Computed values

r²SCAN+rVV10 shifted to the HSE06 gap predicts that Rb2MgZnP2 in Ibam, No. 72 has a calculated excess of the optical onset over the energy gap of 0.52 eV, an energy at which direct absorption first reaches 10 per micrometre of 3.06 eV, a direct absorption coefficient at 589 nm of 0.15 per μm and a photovoltaic efficiency limit of a 0.5 μm film from direct optical transitions of 12.5 %.